Simulation summary

ωB97M-V/SMD//B3LYP-D4 run on the aqueous cleavage of the Ga-O bond of Ga(OH)2(H2O)-OSn(OH)3 (a cluster model of an oxide of In, Ga, Zn or Sn, such as IGZO or ITO) by oxalic acid, 3 further explicit waters, etchant at 1 mol/L, a path on which the metal first binds the new group (remark: this method missed its lab check; the metal has fewer neighbors than in many solids, so may react far more easily than its film; the metal may hold too few waters; ωB97M-V's barriers on metals are below measured ones; forms with a further bridge, which can be much lower, were left out) finished: Gibbs energy of activation at 25 °C taken as the largest increase from the reactants or any preceding minimum = 48.6 kJ mol⁻¹, log10 k (Eyring, per bond, k in s⁻¹, 25 °C, 1 M etchant) = 4.3
HSE06 run on α-Al2O3 (space group R-3c), Y on Al's site next to a vacancy of O, charge -1, spin 1/2, about C1 symmetry, nucleus: Al with 5 O at 1.88 to 2.07 Å, 2.87 Å from the atom with the most spin finished: e²qQ/h of ²⁷Al = -11.4 MHz, η = 0.27, local spin population from Voronoi analysis = 0.158 electrons, atomic s spin population ρs (PAW sphere) = 0.044 electrons, p-projected spin magnetization within the atom's PAW sphere = 0.032 electrons, d-projected spin magnetization within the atom's PAW sphere = 0.006 electrons
DD-r²SCAN run on gallium monoarsenide (GaAs), V_Ga–H_i center, net spin 2 μB at charge 0 and 1 μB at charge -1 (remark: the spin is unsure) finished: charge-state transition level (0/−) referenced to the VBM = 0.18 eV, charge-state transition level (0/−) under the CBM = 1.17 eV
HSE06 run on magnesium monoxide (MgO), Sc_Mg–V_Mg center, charge +1, spin 1, about C2v symmetry, nucleus: O with 5 Mg at 2.04 to 2.08 Å, 3.04 Å from the atom with the most spin, mean of 2 alike (remark: HSE06, which gave the structure, may spread the hole too far) finished: principal component of A(¹⁷O) with the smallest absolute value = 1.19 MHz, intermediate-magnitude principal value of the ¹⁷O hyperfine tensor = 3.01 MHz, ¹⁷O HFC principal value Aii (greatest in magnitude) = -23.2 MHz, core-polarization contribution to the ¹⁷O isotropic hyperfine coupling constant = 7.77 MHz
PBEsol run on bare (0001)-oriented Ru, band of the symmetric Ru-F stretch of F bonded to three Ru (one mode per cell) at the reacting site after the step WF6 → WF5* + F*, 1.0 nm² cell (remark: not checked against measurements; the product may have lower forms) finished: IR intensity per cell with the field normal to the surface = 4.8 km/mol
r2SCAN run on wolfram (W) (space group Pm-3n), point defect He_i, another low site, He next to 4 W, 1.79 Å from the nearest ideal W site finished: nearest He–W separation = 1.95 angstrom
optB86b-vdW on r²SCAN geometries run on Ta5N6 (tantalum nitride) (space group P63/mcm), point defect Cd_N (remark: not checked against measurements) finished: solution energy of Cd relative to bulk Cd and N2 = 5.49 eV
G0W0@ωB97X-D3(BJ)//ωB97X-D3(BJ) run on gaseous SiMeI2, name: diiodo(methyl)silicon (remark: not checked against measurements) finished: EB of occupied level 13 (numbered from the HOMO, degenerate levels grouped) = 15.6 eV, EB of occupied level 14 (numbered from the HOMO, degenerate levels grouped) = 16.1 eV, EB of occupied level 15 (numbered from the HOMO, degenerate levels grouped) = 21.1 eV, EB of occupied level 16 (numbered from the HOMO, degenerate levels grouped) = 21.9 eV, EB of occupied level 17 (numbered from the HOMO, degenerate levels grouped) = 23.0 eV, EB of occupied level 18 (numbered from the HOMO, degenerate levels grouped) = 23.1 eV
r²SCAN + Landauer transport run on P at the Σ7 (321)[-111] symmetric tilt grain boundary in fcc Cu, substituting for Cu, 1.05 solute atoms per nm² (remark: this method missed its lab check on pure metals' clean boundaries; may not be converged) finished: RA_doped − RA_clean = 0.082 fΩ m², ASR (area-specific resistance) = 0.238 fΩ m², mean probability of electron backscattering at the interface = 21.4 %, Landauer G/A = 0.8993 ×10¹⁵ S/m²
ωB97M-V/SMD//B3LYP-D4 run on TS2 for aqueous cleavage of the Si-Si bond of SiF3-SiH3 (silicon cluster model) by NH2O⁻, 3 further explicit waters, etchant at 1 mol/L, associative path; at this point: Si-O forms and H transfer finished: Wiberg bond index (WBI) for the Si-Si bond to the departing group = 0.88, charge of the central Si in Knizia's intrinsic atomic orbital scheme = 1.60 e, IAO partial charge of the leaving silicon atom = 0.28 e, Wiberg index for the partially formed Si-O bond = 0.13
rev-vdW-DF2//r²SCAN+rVV10 run on Si(100)-(2×1), with one NH2 and one H on each dimer, and every NH2 on the same side of the row, etch step (*Si)2(*SiH)Si(NH2) + HCl(g) → (*Si)2(*SiH)SiCl + NH3(g) (HCl replacing NH2), 1.18 nm² cell (remark: r2SCAN+rVV10 missed its lab check on barriers; a higher saddle may lie on the way; the saddle covers only a later part of the step; the saddle covers only part of the step) finished: ΔE‡_rev (adsorbed products → TS) = 0.46 eV
DD-r²SCAN run on indium gallium zinc oxide (InGaZnO4) (space group P2/m), V_In–H_i center, with its cations ordered, on the In site with 6 O neighbours at a mean 2.19 Å, net spin 1 μB at charge -1 and 0 μB at charge -2 (remark: such values missed their lab check) finished: 0 K emission peak width (FWHM) for capture of a CBM electron by the -1 charge state = 0.52 eV, emission linewidth at 0 K for hole capture by the -2 charge state = 0.48 eV
TASK on r²SCAN geometries run on 4H-SiC (P63mc) with Be on 6.25% of the C sites (3.0×10²¹ cm⁻³), periodic array of neutral dopants, site beside 4 Si (quasi-cubic), at the undoped r2SCAN lattice, site symmetry 3m, no spin-orbit coupling (remark: not checked against measurements; another form is close in energy, and other methods may prefer it; the conduction band edge is ill-defined) finished: shift upon doping of the lowest component of the split minority-spin CBM = -0.012 eV, weight of the conduction band minimum (CBM) state in its lowest split level, minority spin = 49 %, doping-induced conduction-band-edge shift ΔEc for the second-lowest split component (minority spin) = 0.428 eV, spectral weight of the 2nd-lowest sublevel of the split CB edge for minority spin = 26 %, ΔE on doping of the third-lowest level into which the CB edge splits, minority spin = 0.584 eV, w3 of the split conduction band minimum (minority spin) = 17 %
r2SCAN run on 2H-tungsten(IV) selenide, O_Se–V_W center, 2H polytype, at the measured lattice, charge -3, Cs symmetry, local vibrational mode: the 3rd highest of 4 (remark: may lie within the host's longitudinal optical band) finished: mode kinetic energy fraction on the defect O = 0.85, mode KE fraction on one W at 1.95 Å from defect O (higher of 2 values) = 0.03, fraction of the mode's kinetic energy on a W atom 1.95 Å from the defect's O atom (smaller fraction of 2 such atoms) = 0.03, angle between the c axis and the displacement of the defect O atom = 54 degrees
BEEF-vdW on rescaled rev-vdW-DF2 geometries run on Si absorbed interstitially beneath the Al-terminated (110) surface of γ-phase TiAl, indices of the four-atom cell, 1.5 Si atoms/nm², most stable site 2.15 to 5 Å deep (remark: the same calculation in rev-vdW-DF2 missed its lab check on pure metals; a whole plane shifted sideways, so it may depend on the slab's size; metastable, as a structure with a displaced host atom lies over 1 eV lower; reference state: metastable, as a structure with a displaced host atom lies lower) finished: E − E(Si on surface) = 2.87 eV
r²SCAN+rVV10 run on α-cristobalite SiO2(101) with 4.9 Q3 silanols (single Si-OH) per nm², reaction O-Ni(iPr-amd)* + N2H4 → O-Ni(NHNH2)* + HiPr-amd (co-reactant's ligand exchange; following O-H* + Ni(iPr-amd)2 → O-Ni(iPr-amd)* + HiPr-amd; the grafted Ni is bonded to one O and one OH of the surface; iPr-amd = N,N'-diisopropylacetamidinato), 1.63 nm² cell (remark: this method missed its lab check on barriers; a higher saddle may lie on the way; a spin crossing wasn't calculated; the reference surface isn't in its lowest form; the reference surface relaxed to a lower form; the surface rearranged as it relaxed) finished: activation energy with respect to the adsorbed reactant = 0.95 eV, ETS − E(separated reactants) = -0.42 eV, ΔE‡_rev (adsorbed products) = 0.17 eV
HSE06 on r²SCAN geometries run on amorphous ternary oxide containing indium and zinc in a mole ratio of 1 to 2, Zn atom (bonded to 4 O; 2.63 Å from the defect) at interstitial H (charge +1; as a hydroxyl; nearest metals Zn at 2.3 Å, Zn at 2.4 Å, Zn at 2.6 Å, Zn at 2.6 Å and Zn at 2.6 Å) (remark: such values missed their lab check; a learned potential made the glass) finished: C_Q(⁶⁷Zn) = 21.0 MHz
r2SCAN run on amorphous ternary oxide containing gallium and zinc in a mole ratio of 1 to 5, Zn atom (neighbours O at 1.93, 1.98, 2.01 and 2.09 Å; nearest metal Zn at 2.76 Å; 2.12 Å from the defect) at an O vacancy holding one H (charge 0; as H on metal; the missing O was bonded to 4 Zn; nearest metals Zn at 1.8 Å, Zn at 1.9 Å, Zn at 2.1 Å, Zn at 2.4 Å and Zn at 3.6 Å) (remark: a learned potential made the glass; this form is never the stable one in HSE06) finished: s contribution to the local spin moment in the PAW sphere = 0.003 electrons, p-projected spin density integrated over the atomic PAW sphere = 0.003 electrons, d spin density integrated over the atom's PAW sphere = 0.002 electrons
DD-r²SCAN run on hexagonal lanthanum sesquioxide (space group P-3m1), point defect Fe_La, net spin 5 μB at charge 0 and 4 μB at charge -1 (remark: one vibration describes it poorly; the host also self-traps holes; such values missed their lab check) finished: emission linewidth at 0 K for hole capture by the -1 charge state = 0.40 eV
binary-encounter-Bethe (BEB) theory on Hartree-Fock orbitals with an ωB97M-V threshold run on gaseous CoMe(CO), name: carbonyl(methyl)cobalt (remark: not checked against measurements) finished: ⟨σ_ion v⟩ for Maxwellian electrons at kT_e = 2 eV = 2.8e-16 m³/s, ⟨σ_ion v⟩ for Maxwellian electrons at kT_e = 3 eV = 2e-15 m³/s, ⟨σ_ion v⟩ for Maxwellian electrons at kT_e = 5 eV = 1.2e-14 m³/s
r²SCAN+rVV10 run on germanium and tin co-doped tetragonal-phase ZrO2 (P42/nmc), at 6.25% and 6.25% of cation sites, respectively, stress-free, one quasi-random Zr28Ge2Sn2O64 cell finished: mass density = 6.114 g/cc
PBE0-D3(BJ) on r²SCAN+rVV10 geometries run on a-GeSe, reaction Ge-Ge + H2O → Ge-OH + H-Ge of one molecule with one Ge-Ge bond, at one 2.56 Å bond picked as typical, with the attacked Ge bonded to 1 Se and 2 Ge, and the leaving Ge to 1 Se and 3 Ge at angles of 98°, 128° and 132° to the bond (remark: the same calculation in r2SCAN+rVV10 missed its lab check on reaction energies; a learned potential made the glass; the attacked bond doesn't fully break; includes a lasting rearrangement of the glass) finished: product-state energy with the free molecule plus empty glass as the zero of energy (negative = more stable) = 0.67 eV
HSE06 ΔSCF run on SiO2/Si3N4, N atom (bonded to 2 Si at 1.62 to 1.65 Å with an angle of 135°; 3.4 Å from the defect's centre; 2.6 Å into the amorphous Si3N4 from the interface) at a Si dangling bond (backed by two N and one O) with As in place of the Si (charge -1; spin moment 1 μB; 0.1 Å into the amorphous Si3N4 from the interface) in a stack (remark: atoms' shifts narrowly missed their lab check; one small model of the interface; the mean of any spin-split line) finished: N 1s chemical shift from the average binding energy in the bulk-like region of the amorphous Si3N4 in the absence of the defect = -2.35 eV
PBEsol on rescaled r²SCAN geometries run on zirconium disilicide (ZrSi2) (space group Cmcm), freestanding 2.48 nm (010) film, 16 atomic layers, both faces Si-terminated and cut 2.14 Å above the next Zr layer finished: g(EF), electronic density of states per atom at the Fermi level = 0.379 states/(eV atom)